DFT results

When the gas-phase dissociative electron attachment e⁻ + NtBu → (CH3)2CN⁻ + CH3 (parent molecule: tert-butylnitrene) is calculated with PBE0-D3(BJ)//ωB97X-D3(BJ) (remark: not checked against measurements), the thermochemical threshold at 0 K is 0.44 eV.
When a C atom (in C5H7O; bonded to O and 2 C) of reacted acetylacetone (enol) (split into C5H7O (on Ta) and OH (on Ta)) on clean (100) facet of the cubic polymorph of TaN (distorted structure) (coverage = 0.65/nm2) is calculated with PBEsol ΔSCF on r²SCAN+rVV10 geometries (remark: not checked against measurements; the thin slab distorts; the surface is metastable, as it has a lower form; the slab is probably too thin, so it may be 0.4 eV off; other products may be lower), the core-level C 1s binding-energy shift (relative to C bonded to O and 2 C in gaseous Hacac, 1.25, 1.43 and 1.50 Å from its heavy neighbours, after adding the adsorbate-free surface's work function) is -4.12 eV.
We ran r²SCAN+rVV10 on Zn-doped polar orthorhombic ZrO2 (Pca2₁) with Zn on 3.12% of cation sites and charge-compensating vacancies on 1.56% of O sites (no applied stress, one SQS realization with cell contents Zr31ZnO63) and found that its ⟨ε^S⟩, static relative permittivity is 25.1, its εaa(0) at fixed strain, a being the long axis is 21.1, its b-axis static k value at fixed strain is 26.4 and its clamped static relative permittivity along the polar axis c is 27.8.
We ran LDA on r²SCAN+rVV10 geometries on a substrate-free ZrO2 film 2 cation layers thick, cut parallel to the (-111) plane of the monoclinic P21/c crystal (clean slab) (remark: not checked against measurements) and found that its surface energy γ (mean of both faces) is 1.27 J/m2, its energy above the bulk monoclinic (P21/c) polymorph is 877.4 meV per cation and its absolute value of the vacuum-level discontinuity across the film is 0.00 eV.
When V_O + 2 F near the a-Al2O3/a-InGaZn4O7 interface (depth in a-InGaZn4O7 = 2.2 Å, relative to interface 1) is calculated with HISS (remark: one site in one model; shallow levels aren't counted), the Fermi-level-independent charge state in the band gap of amorphous InGaZn4O7 is 0.00 e.
When the perovskite phase of PbTiO3 ((001) film at +2% biaxial strain, space group Amm2, pseudocubic axes a ≤ b, single domain at 0 K and fixed strain) is calculated with PBEsol (remark: the same calculation in r2SCAN+rVV10 missed its lab check; the cell is polar, so this may be a frozen ferroelectric's response), the orientationally averaged static dielectric constant is 161, the out-of-plane static dielectric constant is 121, the static k-value in the a direction is 182, the static dielectric tensor component εbb is 182 and the static permittivity parallel to the c axis is 121.
We ran r²SCAN+rVV10 on a C atom (in C5MoO5; bonded to O and Mo, and to Mo of the surface) of reacted Mo(CO)6 (split into C5MoO5 (on Mo and O) and CO (on Mo)) on half-monolayer (2×1) phase of O in triply coordinated sites on Mo(110) (coverage = 0.89/nm2) (remark: other products may be lower) and found that its C-O bond distance is 1.18 Å, its C-Mo bond distance is 2.00 Å, its C(adsorbate)-Mo(surface) bond distance is 2.46 Å and its height above the topmost non-hydrogen atom of the adsorbate-free surface is 1.1 Å.
When the surface obtained by adsorbing 1.7 HCl per nm² on the bare (101) face of anatase TiO2 (lateral cell area of 1.16 nm²) is calculated with r²SCAN+rVV10 (remark: from a provisional projection), the ICOHP(Cl-Ti), mean for added Cl bonded to 1 Ti is -4.13 eV and the ICOBI bond index of the Cl–Ti bonds, averaged over added Cl with Ti coordination number 1 is 0.85.
When the loss of one F atom from adsorbed AlH3F to the Ru(0001) surface, leaving AlH3* and F* is calculated with rev-vdW-DF2, the TS Al···F distance (bond cleavage) is 2.69 Å, the transition-state imaginary-mode wavenumber with immobile slab atoms, sign dropped is 76 1/cm, the Q_ads^TS (Bader, net) is -0.11 e and the zero-point energy correction to the forward activation energy is -0.05 eV.
We ran PBEsol on the band of the skeletal bend at CH bonded to two C (mixed with the C-C stretch of CH bonded to two C; skeletal bend at C bonded to two C and Si; the higher in wavenumber of 2 such; one mode per cell) at the reacting site after the step O-H* + SiPh(OMe)3 → O-SiPh(OMe)2* + MeOH on hydroxylated (101) face of α-cristobalite SiO2 with 4.9 OH nm⁻² present as single silanols (lateral cell size 1.6 nm²) (remark: such values missed their lab check in r2SCAN+rVV10; the product may have lower forms) and found that its harmonic vibrational wavenumber ν̃ is 989 1/cm.
We ran RPBE on a pseudomorphic Pd overlayer on Os(0001) (remark: the same calculation in r2SCAN+rVV10 missed its lab check on wetting; this method wrongly makes the bulk metal magnetic) and found that its energy change per atom on transferring metal from its unstrained bulk to monolayer 1 (negative when it wets) is -0.57 eV, its energy per atom to add ML 2, referenced to strain-free bulk metal is -0.04 eV, its energy per atom to add ML 3, referenced to strain-free bulk metal is 0.05 eV and its Δγ for the first monolayer, bulk-metal reference is -1.38 J/m2.
When two-step thermal ALD of PtSi on the Si termination of PtSi(011) (axis convention b < a < c) with the Pt(acac)2 half-cycle followed by the Si3H8 half-cycle (doses: 10 Pa for 2 s then 100 Pa for 10 s, with 5 s purges, acac: acetylacetonate) is calculated with a mean-field microkinetic model on r²SCAN+rVV10//rev-vdW-DF2 (worse than guessing on published processes) (remark: this model missed its lab check; the model has no sink for the precursor's carbon, so any that stays limits growth; saturation is unsure, as dense layers rebuild the surface; no growth of PtSi, with solid SiO2 favoured; that may be false, as this functional puts deposition too far uphill), the net Pt growth per cycle at 100 °C is 0.00 atoms/nm², the net Si growth per cycle at 100 °C is 0.00 atoms/nm², the net Pt growth per cycle at 200 °C is 0.00 atoms/nm², the net Si growth per cycle at 200 °C is 0.00 atoms/nm², the net Pt growth per cycle at 300 °C is 0.00 atoms/nm² and the net Si growth per cycle at 300 °C is 0.00 atoms/nm².
We ran ωB97M-V//ωB97X-D3(BJ) on the SnF2 + Cl⁺ + 2e⁻ channel in the electron ionization of gas-phase SnF2Cl (remark: not checked against measurements) and found that its thermochemical threshold at 0 K is 14.55 eV.
When the gas-phase reaction SnBr4 → SnBr3 + Br is calculated with r²SCAN-D4//PBE0-D3(BJ), the bond-breaking enthalpy at 298 K is 279.7 kJ/mol.
When the gas-phase dissociative electron attachment e⁻ + NbO(NH2) → Nb(NH2)⁻ + O is calculated with r²SCAN-D4//ωB97X-D3(BJ) (remark: not checked against measurements), the thermochemical threshold at 0 K is 6.96 eV.
We ran HSE06 (partly with r²SCAN force constants) + T-matrix and Boltzmann transport on a Sb dopant on a B site (Sb_B) in c-boron nitride (electrically neutral) (remark: the same calculation in r2SCAN missed its lab check; from a small supercell, whose images affect the defect strongly) and found that its defect concentration at which κ_latt(300 K) is 10% below its defect-free value is 1.4e+18 cm^-3 and its defect concentration at which κ_latt(300 K) is 50% below its defect-free value is 2.3e+19 cm^-3.
We ran r²SCAN+rVV10//rev-vdW-DF2 on the reaction Al(iPr-amd)* → Al* + iPr-amd* on Cu(111) (iPr-amd: N,N'-diisopropylacetamidinate) (remark: this method puts whole depositions too far uphill) and found that its reaction energy for separately adsorbed reactants and products is 1.80 eV.
When gaseous Rh(SiH3)(CO)3 (name: tricarbonyl(silyl)rhodium) is calculated with ωB97M-V//ωB97X-D3(BJ), the fraction of the relaxed anion's excess-electron orbital outside the occupied free-atom shells is 5 % and the RMS radius of the excess-electron orbital in the relaxed anion is 2.3 Å.
We ran a collision-limit estimate on ωB97M-V//PBE0-D3(BJ) on the gas-phase reaction SbH2Me → SbH2 + Me (remark: not checked against measurements) and found that its maximum possible log10 k∞ at 200 °C, k∞ in s⁻¹ is -8.6, its maximum possible log10 k∞ at 300 °C, k∞ in s⁻¹ is -4.0 and its maximum possible log10 k∞ at 400 °C, k∞ in s⁻¹ is -0.8.
We ran r2SCAN on B substituting for Si at the coincidence interface of C54 TiSi2(001) with Ta-terminated WC-type TaN(0001) (substituting on the most compressed Si site, one solute atom per 1.38 nm², matched at 7:19 surface cells, rotated by 4.2°, TaN strained by -1.2% and -1.8%, with a the shortest axis and c the longest) (remark: not checked against measurements; an idealized interface, with no sites tried inside the TaN; the host has moments that may be an artifact) and found that its segregation energy relative to a substitutional site in bulk TiSi2 (negative = favorable segregation) is -0.47 eV.
We ran PBEsol on Ruddlesden-Popper Sr3Ti2O7 with Sr-site Ca substitution (x = 4/2 per formula unit) (lowest arrangement found, stress-free, space group Cmc21, the ideal Ruddlesden-Popper cell's axes a ≤ b, single domain at 0 K and fixed strain) (remark: the same calculation in r2SCAN+rVV10 missed its lab check; the cell is polar, so this may be a frozen ferroelectric's response) and found that its minimum principal static relative permittivity is 29.0, its middle eigenvalue of ε_static is 70.4 and its largest eigenvalue of the static dielectric tensor is 93.2.
We ran LC-ωPBE-D3(BJ)/SMD//B3LYP-D4 on the cleavage of the Si–Cl bond in Si(SiH3)3–Cl (a cluster model of halogen-etched silicon) by H3PO4 in aqueous solution (3 additional explicit water molecules, 1 M etchant, associative mechanism) (remark: this method missed its lab check; the change with temperature is unreliable; rough, as its top isn't a saddle) and found that its decadic logarithm of the Eyring–Polanyi rate per bond in s⁻¹ at 80 °C with etchant at 1 mol dm⁻³ is 0.4 and its decadic logarithm of the Eyring–Polanyi rate per bond in s⁻¹ at 160 °C with etchant at 1 mol dm⁻³ is 0.9.
When nitrogen substituting for oxygen in amorphous indium gallium zinc oxide (In:Ga:Zn = 1:2:1) (at an O site with original bond lengths of 1.85 and 1.86 Å (Ga–O) and 2.22 Å (In–O), EF at the CBM, relative to ½N2 and ½O2) is calculated with DD-PBE0 (remark: a learned potential made the glass; not checked against measurements, and a related check on crystals missed; one site in one model; includes a lasting rearrangement of the glass), the defect formation energy E^f[X^q] for q = +1 is 6.19 eV and the defect formation energy E^f[X^q] for q = -1 is 3.31 eV.
We ran PBE0-D3(BJ)//ωB97X-D3(BJ) on the gas-phase dissociative ionization e⁻ + Rh(allyl)2 → Rh(allyl) + allyl⁺ + 2 e⁻ (remark: not checked against measurements) and found that its thermochemical threshold at 0 K is 10.73 eV.
We ran r²SCAN+rVV10 on an Ru adatom on a free-standing 1H-MoS2 monolayer with a single top-side S vacancy, biaxially stretched by 4% (adsorbed state for incidence from below) and found that its atoms-in-molecules (AIM) charge on Ru is 0.28 e, its Ru magnetic moment (Hirshfeld) is 0.95 μ_B, its total magnetic moment is 0 μ_B, its nearest-neighbour Ru–S distance is 2.15 Å and its nearest-neighbour Ru–Mo distance is 2.77 Å.
When a C atom (bonded to H and 2 C, and to 2 W of the surface; one of 2 alike) of intact adsorbed aniline on pristine tungsten (110) substrate (coverage = 0.88/nm2) is calculated with RPBE ΔSCF on r²SCAN+rVV10 geometries (remark: not checked against measurements), the C 1s core-electron binding energy shift (ΔCEBE) relative to C attached to H and 2 C in an isolated aniline molecule (adjacent heavy atoms at 1.39 and 1.39 Å), after adding the adsorbate-free slab's work function is -0.69 eV.
When the reaction CH2NH2* → CHNH2* + H* on Ru/Si-terminated CsCl-type RuSi(110) is calculated with rev-vdW-DF2 (remark: this method missed its lab check), the intrinsic activation energy of the surface step, from the adsorbed reactant is 0.74 eV.
When a surface Rh atom (bonded to 9 Rh, and to C and Mg of the adsorbate; 0.2 Å above the adsorbate-free surface's top heavy atom) beside intact adsorbed MgCp2 on bare Rh(111) (coverage 1.01 per nm²) is calculated with r²SCAN ΔSCF on r²SCAN+rVV10 geometries (remark: its lab check passed, but had no case like this; partly dissociated, with a bond stretched by over 18%; at best metastable, as a reacted form is lower), the rhodium 3d5/2 electron binding energy below the Fermi level after calibration against a single experimental peak is 306.93 eV, the Rh 3d5/2 core-level shift with respect to the substrate line is -0.29 eV, the Rh 3d5/2 CLS in the initial-state approximation, relative to the substrate peak is -0.43 eV and the Rh 3d5/2 final-state shift vs. the substrate line is 0.14 eV.
We ran PBE0-D3(BJ)//ωB97X-D3(BJ) on the gas-phase dissociative electron attachment e⁻ + WPhCl5 → WPhCl4⁻ + Cl (remark: not checked against measurements) and found that its thermochemical threshold at 0 K is -1.09 eV.
When the monocation [Ag(NH3)(H2O)3]⁺ in water solution (roughly tetrahedral, singlet) is calculated with ωB97M-V/SMD//B3LYP-D4 with no outer waters, the highest occupied MO energy is -9.921 eV, the LUMO energy (may be a diffuse state) is 0.398 eV, the continuum solvation energy is -252.0 kJ/mol and the μ (center-of-mass origin) is 3.05 D.
We ran r2SCAN on an O atom (bonded to 1 In and 2 Zn; 3.01 Å from the defect) at an O vacancy holding one H (charge +1; as H on metal; the missing O was bonded to 2 In and 2 Zn; nearest metals In at 2.1 Å, In at 2.3 Å, Zn at 2.5 Å, Zn at 3.1 Å and In at 3.7 Å) in amorphous InGaZnO_x (In/Ga/Zn molar ratio 2/1/2) (remark: not checked against measurements; a learned potential made the glass; without the cell's charged background, about 0.2 eV higher per unit of positive charge; with the core hole its sign may differ) and found that its initial-state contribution to the O 1s binding energy shift from the average over O atoms in the defect-free film is -0.10 eV and its ΔEB(O 1s, initial state) with respect to the same site in the defect-free cell is 0.00 eV.
We ran rev-vdW-DF2 on r²SCAN+rVV10 geometries on one vanadium atom on an unsupported 1H-WSe2 monolayer with a pair of selenium vacancies stacked directly above one another in the two faces (remark: the same calculation in r2SCAN+rVV10 missed its lab check) and found that its maximum binding energy over all sites, relative to the free atom (positive = bound) is 3.81 eV, its transition-state energy for penetration relative to the free atom is -2.09 eV, its ΔE_min (ref. adatom on pristine sheet) is -2.05 eV and its transition-state energy for passing through the sheet, relative to an adatom on the pristine sheet is -0.32 eV.